We ran HSE06 on r2SCAN geometries on a Zn atom (bonded to 4 O; 3.63 Å from the defect) at an O vacancy (charge 0; the missing O was bonded to 1 In and 3 Zn; nearest metals Zn at 1.7 Å, In at 1.8 Å, Zn at 2.1 Å, Zn at 2.2 Å and Zn at 3.2 Å) in amorphous In-Zn oxide (In:Zn = 1:5) (remark: such values missed their lab check; a learned potential made the glass; includes a lasting rearrangement of the glass) and found that its ⁶⁷Zn quadrupole coupling C_Q (eQV_zz/h) is 21.0 MHz.

When a Zn atom (bonded to 4 O at 2.00 to 2.11 Å) in amorphous InGaZnO_x (In/Ga/Zn molar ratio 1/3/6) (defect-free, quenched sample 5) is calculated with HSE06 on r2SCAN geometries (remark: such values missed their lab check; a learned potential made the glass), the ⁶⁷Zn quadrupole coupling C_Q (eQV_zz/h) is 25.3 MHz.